Simulation summary

MgZrAg (space group P63/mmc); LAK; atomic volume: 20.7 Å^3/atom
Hf2WSi6 (hafnium tungsten silicide) (space group #21); PBEsol (remark: without LO-TO splitting); ω_max(Γ): 402 cm^-1
Na2YAsO4 (space group P2/m); PBEsol; transverse elastic wave velocity in the polycrystal: 3.557 km/s; θD^el: 501.8 K
Zr4C3O (space group #221); r²SCAN; volumetric mass density: 6.776 g/cm³; mean distance to the closest neighbouring atom: 2.337 Å; a-axis lattice constant: 4.675 Å; mean interatomic distance between carbon and its 6 nearest neighbouring atoms: 2.337 Å; mean interatomic distance between oxygen and its 6 nearest neighbouring atoms: 2.337 Å
TiSi2C3 (space group Pmm2), on the lattice of ZrSi2C3; PBEsol+DMFT; largest long-lived d-shell local moment in the paramagnetic state: 0.011 Bohr magnetons; largest equal-time local magnetic moment of any d shell: 1.427 Bohr magnetons
intermetallic Sc2Y (space group #139); PBEsol; electronic DOS in a window of about ±0.2 eV centered on the Fermi energy: 1.746 states/eV per atom; Fermi-surface average of vF: 2.523 10⁵ m/s; Drude plasma energy ħω_p averaged over directions: 3.678 eV; in-plane Drude plasma frequency: 3.962 eV; free-carrier plasma energy in the c direction: 3.032 eV; bulk resistivity × MFP, directional mean: 10.71 10⁻¹⁶ Ω m²
AlInSi2O7 (space group #5); SCAN; average electron effective mass: 0.45 m_0
In2Al2P3Sb (space group #160), under biaxial strain of +2% in the (11-20) plane; HSE06; strain perpendicular to the (11-20) plane: -1.172 %
Sn3STe3Se2 (space group #1); rVV10 (remark: without LO-TO splitting); ω_max(Γ): 217 cm^-1
In4Al2N3P3 (space group #21); r²SCAN; min. optical phonon freq. at Γ (imag. as negative): 75.21 cm^-1
GeTiN2O (space group #107); r²SCAN+rVV10; atomic volume: 13.8 Å^3/atom
Co2SbAsS2 (space group #4); PET-OMat-S+D3(BJ) (machine-learned potential); atomic volume: 15.0 Å^3/atom
Na2CrOCl5 (space group #8); SCAN; magnetic moment per atom: 0.11 μB per atom
HgGa4Sb4S (space group #160); PET-OMat-S (machine-learned potential); compression modulus: 45 GPa
BN (space group #216), uniaxially strained by +3.6% along [001], zero transverse strain; PBEsol; computed band-gap energy: 3.95 eV [experiment: unstrained BN (cubic, F-43m): band gap 6.2 eV (indirect)]
Ti6TeSe3 (space group #38); r²SCAN+rVV10; a-axis lattice constant: 4.797 Å; lattice parameter b: 4.798 Å; unit cell dimension c: 17.02 Å; volumetric mass density: 5.526 g/cm³; mean distance to the closest neighbouring atom: 2.618 Å